Calculated properties

Compound  Case  Theory  Energy relative to the unstrained cell [meV/atom]  Uniaxial stress, positive in tension [GPa]
wurtzite zinc telluride  uniaxially strained by +4.5% along [0001]  PBEsol  13.88  3.770